DFT (PBEsol) gives Ni2CuSn in Ama2 ((001) biaxial strain, ε = -2.4%) a DOS within ~0.2 eV of EF of 0.568 states/eV per atom, an energy relative to the unstrained structure of 12.41 meV per atom and an average in-plane normal stress (+ tensile, − compressive) of -6.375 GPa.

DFT (PBE) predicts that a 2D sheet of HfZrTaSe6 (biaxially strained in plane by +0.75%) has a DOS within ~0.2 eV of EF of 0.313 states/eV per atom.

DFT (PBEsol) predicts that HfVRe in Imma (+2% uniaxial strain along [100], other dimensions held) has a DOS within ~0.2 eV of EF of 0.514 states/eV per atom, an energy relative to the unstrained structure of 5.842 meV per atom and a uniaxial stress (tension positive) of 6.002 GPa.

DFT (r2SCAN) gives IrCo2NiAl4 in P4/mmm a DOS within ~0.2 eV of EF of 0.323 states/eV per atom, a spin polarization P close to the Fermi level of 37.79 % and a highest spin moment of any atom of 0.696 Bohr magnetons.

DFT (PBE) gives antiperovskite ZnCo3C a DOS within ~0.2 eV of EF of 0.753 states/eV per atom, a spin polarization P close to the Fermi level of -57.83 % and a highest spin moment of any atom of 0.381 Bohr magnetons.

DFT (PBEsol) gives AgAl in P-6m2 (under uniaxial strain of +2.4% in the [0001] direction) (remark: doubtful) a DOS within ~0.2 eV of EF of 0.271 states/eV per atom and an energy relative to the unstrained structure of 3.940 meV per atom.

DFT (PBE) predicts that RhAuPb4 in I422 has a DOS within ~0.2 eV of EF of 0.511 states/eV per atom.

DFT (PBE) predicts that TiCrN2 in P-6m2 has a DOS within ~0.2 eV of EF of 0.489 states/eV per atom and a ⟨vF⟩ of 2.370 10⁵ m/s.

DFT (PBE) gives TaNb2CO2 in Cm (under uniaxial strain of +0.5% in the [010] direction) a DOS within ~0.2 eV of EF of 0.516 states/eV per atom, an energy relative to the unstrained structure of 0.240 meV per atom and a uniaxial stress (tension positive) of 1.610 GPa.

LDA (VWN) gives MoGeSi in I4mm ((001) biaxial strain, ε = +1%) (remark: doubtful) a DOS within ~0.2 eV of EF of 0.125 states/eV per atom.

WC predicts that α-molybdenum diboride in P6/mmm (sheared by +0.75% between the [0001] and [11-20] axes) has a DOS within ~0.2 eV of EF of 0.497 states/eV per atom and a ⟨vF⟩ of 6.392 10⁵ m/s.

DFT (PBEsol) gives TaRuRhAl in P4mm (on the lattice of TaRuCoAl) a DOS within ~0.2 eV of EF of 0.665 states/eV per atom, a ⟨vF⟩ of 3.202 10⁵ m/s, an isotropically averaged Drude plasma energy of 4.582 eV, a Drude ħω_p (ab-plane component) of 5.428 eV, a free-carrier plasma energy in the c direction of 2.010 eV and a direction-averaged ρλ of 9.395 10⁻¹⁶ Ω m².

DFT (PBEsol) gives NbV2MoS6 in R3 a DOS within ~0.2 eV of EF of 0.671 states/eV per atom, a spin polarization P close to the Fermi level of 17.17 % and a highest spin moment of any atom of 0.422 Bohr magnetons.

DFT (PBE) gives MoPtSe4 in P2/m a DOS within ~0.2 eV of EF of 0.635 states/eV per atom.

DFT (PBE) predicts that Ta3Sn in P63/mmc has a DOS within ~0.2 eV of EF of 1.049 states/eV per atom.

PBEsol+D3(BJ)+SOC predicts that cubic Laves phase lanthanum dialuminide has a DOS within ~0.2 eV of EF of 0.625 states/eV per atom.

WC predicts that NbBSi2 in R3m ((0001) biaxial strain, ε = -1.5%) has a DOS within ~0.2 eV of EF of 0.385 states/eV per atom and a ⟨vF⟩ of 5.549 10⁵ m/s.

DFT (PBEsol) gives ZrTaSiGe in Pmm2 a DOS within ~0.2 eV of EF of 0.418 states/eV per atom.

DFT (r2SCAN) gives ScAgC2 in P4/nmm a DOS within ~0.2 eV of EF of 0.208 states/eV per atom.

DFT (LDA) predicts that HgGeSeTe in P4/mmm has a DOS within ~0.2 eV of EF of 0.323 states/eV per atom, a ⟨vF⟩ of 6.287 10⁵ m/s, a polycrystalline shear modulus in the Voigt-Reuss-Hill approximation of 28.88 GPa, a Hill-averaged Young's modulus of 75.84 GPa, a C11 of 114.4 GPa and a C12 of 64.03 GPa.

GFN1-xTB (tight binding) predicts that PbSi3C2Ge2 in P3m1 has a DOS within ~0.2 eV of EF of 0.223 states/eV per atom.

DFT (LDA) predicts that In2Ga2P3Sb in P3m1 (remark: doubtful) has a DOS within ~0.2 eV of EF of 0.112 states/eV per atom.

LDA+SOC predicts that CdSiTe2 in P-6m2 (remark: doubtful) has a DOS within ~0.2 eV of EF of 0.115 states/eV per atom.

DFT (LDA) gives VFe3N in Pm-3m (remark: doubtful) a DOS within ~0.2 eV of EF of 1.269 states/eV per atom, a spin polarization P close to the Fermi level of 0.59 % and a highest spin moment of any atom of 0.821 Bohr magnetons.